Calculated properties

[PBE0-D3(BJ)//ωB97X-D3(BJ)] gas-phase dissociative ionization e⁻ + ZnMe(CH2tBu) → Zn(CH2tBu) + CH3⁺ + 2 e⁻ (remark: not checked against measurements): thermodynamic threshold (T = 0 K) = 12.99 eV
[r²SCAN+rVV10] OH-terminated a-HfO2 (6.7 OH/nm² before exposure) after taking up 1.7 HF/nm², 1.20 nm² surface cell (remark: a rebuilt layer, which a real surface needn't reach; from a provisional projection; one patch of a glass that a learned potential made): initial-state average ICOHP of the back bonds to Hf left unbroken, for surface O that gains 1 added H neighbours = -4.53 eV, back-bond strength as mean ICOHP after modification, intact O–Hf bonds of surface O bonded to 1 added H = -3.08 eV
[r²SCAN + a Boltzmann size-effect model] CsCl-type ScRu, (001) surface orientation, in-plane transport direction orthogonal to [100], no grain boundaries, purely diffuse surface scattering (remark: not checked against measurements; its bulk resistivity comes from a calculation that missed its lab check): 295 K resistivity of a 5 nm-thick film = 10.2 μΩ-cm, 295 K resistivity of a 10 nm-thick film = 8.54 μΩ-cm, 295 K resistivity of a 20 nm-thick film = 7.62 μΩ-cm
[r²SCAN] monoclinic Al7BN8 [#8], substitutional antimony impurity at the boron site (Sb(B)), alloy with an ordered atomic arrangement: nearest-neighbour Sb–N distance, charge state +2 = 1.99 Å, off-centre displacement of the Sb atom at charge +2 = 0.09 Å, nearest-neighbour Sb–N distance, charge state +1 = 2.07 Å, off-centre displacement of the Sb atom at charge +1 = 0.13 Å, nearest-neighbour Sb–N distance, charge state 0 = 2.09 Å, off-centre displacement of the Sb atom at charge 0 = 0.16 Å
[ωB97X-D3(BJ)] transition state of the gas-phase reaction Al(CH3CH(CH3)O)(CH3)2 + cyclo[NHSiH2NHSiH2] → Al(NHSiH2NHSiH2CH3)(CH3CH(CH3)O)(CH3), singlet path; second reactant: a molecular model of a silazane ring of two Si; surface modeled: silicon nitride: distance between the Si and C atoms of the bond being made = 2.29 Å, Mayer bond order of the incipient Si···C bond = 0.52
[HISS] interstitial F in amorphous In-Ga oxide (In:Ga = 1:5), at a site where it rests at charge -1 as a fluoride ion, with F bonded to Ga at 1.86 Å, Ga at 2.16 Å, Fermi level at the conduction band minimum, against ½F2 (remark: a learned potential made the glass; not checked against measurements; one site in one model): ΔEf (charge -1) = -3.78 eV
[LDA] w-Al0.67Sc0.33N:In with In at 8.33% of cation sites, zero external stress, single Al28Sc16In4N48 SQS cell, lowest-lying free (unconstrained) switching path found, 48-f.u. cell (remark: not checked against measurements): polarization switching barrier = 63.5 meV per formula unit
[r²SCAN on r²SCAN+rVV10 geometries] hydroxylated MgO(111) surface with 13.1 bridging OH groups per nm², surface O atom (bonded to 2 H and 3 Mg; donating an H bond to Cl, donating 2 H bonds to O; 0.2 Å above the adsorbate-free surface's top heavy atom) beside reacted HCl (split into Cl (with no bond to the surface) and H (on O)), adsorbed at a surface density of 1.09 × 10¹⁴ per cm² (remark: other products may be lower): ground-state q_Bader(O) = -1.44 e, Q_Bader of O (final state, incl. core-hole charge) = -0.91 e
[r²SCAN+rVV10//rev-vdW-DF2] AlF2 adsorbed on Al/Ir-terminated IrAl(110) (remark: the same calculation in rev-vdW-DF2 missed its lab check): formation energy with Al(s), HF(g) and H2(g) as reference states = -4.88 eV
[RPBE on rescaled rev-vdW-DF2 geometries] one Ni-for-Si substitution 2.5 Å deep in tetragonal MoSi2(112) with Si termination (remark: the same calculation in rev-vdW-DF2 missed its lab check on pure metals): energy change on replacing one Si with Ni (solid Si and ferromagnetic solid Ni reservoirs) = 1.15 eV, energy change on moving the impurity to this site from an equivalent site 4.4 Å below the surface = -0.56 eV
[rev-vdW-DF2] Al(CH3)3 on CH3-precovered Ru(0001) (5.9 CH3/nm²), surface cell area 1.02 nm² (remark: the layer rearranges into a higher form than its reference, and a lower one may exist): total net Bader charge summed over the adsorbate atoms = 0.34 e, adsorbate-induced work function change = 0.27 eV, highest harmonic wavenumber of the adsorbate = 3004 cm⁻¹
[ωB97M-V/SMD//B3LYP-D4] IM2 (aqueous Si–N cleavage by OH⁻, Si(NH2)3-N(CH3)SiH3 cluster model of SiCN), 3 further explicit waters, etchant at 1 mol/L, associative path; at this point: adduct: Wiberg bond order (WBO) of the silicon–nitrogen bond to the leaving group = 0.64, q_IAO(central Si) = 1.72 e, IAO atomic charge on the departing N atom = -1.02 e, Wiberg bond index (WBI) for the new Si-O bond = 0.71
[HSE06 on r²SCAN+rVV10 geometries] parallel bilayer of GaSe-type AlTe on InSe in AbbA BccB stacking, stacking order: bottom → top, anions: uppercase, in-plane lattices: strained to match (remark: not checked against measurements): VBM relative to the vacuum level above (at 0.19 of the way from Γ to K) = -5.680 eV, fraction of the VBM probability density in layer 1 from the bottom = 23 %, fraction of the VBM probability density in layer 2 from the bottom = 77 %, Γ-valley conduction band edge Ec relative to the vacuum level on the upper side = -4.023 eV, CBM weight on layer 1 from the bottom = 92 %, CBM weight on layer 2 from the bottom = 8 %
[RPBE on rescaled rev-vdW-DF2 geometries] Sc-terminated ScSi(010) slab with B substituted at one Sc site 4.8 Å below the surface, axes c < a < b, B relaxes off the site (remark: the same calculation in rev-vdW-DF2 missed its lab check on pure metals; run without spin, though it may be magnetic): E_form(B_Sc) with respect to BH3(g) − 3/2 H2(g) and solid Sc = 3.17 eV
[PBE0-D3(BJ)//ωB97X-D3(BJ)] polar dissociation of an isolated TaClBr4 molecule to TaBr4⁺ and Cl⁻ by electron impact (remark: not checked against measurements): thermodynamic threshold (T = 0 K) = 6.90 eV
[r²SCAN] amorphous multicomponent oxide with In, Ga and Zn cations in a mole ratio of 4:2:3, O atom (bonded to 2 In and 2 Zn; 2.62 Å from the defect) at an O vacancy holding two H (charge 0; as two H on metals; the missing O was bonded to 3 In and 1 Zn; nearest metals Zn at 2.1 Å, In at 2.2 Å, In at 2.3 Å, In at 2.5 Å and Zn at 3.1 Å) (remark: such values missed their lab check; a learned potential made the glass): ¹⁷O quadrupolar coupling constant C_Q = 2.93 MHz, quadrupolar asymmetry = 0.13